Calculated properties

GeTiTe₃, phosphorus atom occupying a tellurium lattice site (PTe) in a sheet, 1-in-24 replacement by DFT-LDA (remark: doubtful: it includes the strain energy of another functional's geometry) -> substitution energy -0.4 eV